{"formula": "tetragonal TaAu6Sb", "sg": "#123", "xc": "PBEsol", "remark": "without LO-TO splitting", "top zone-centre optical mode [cm-1]": 141}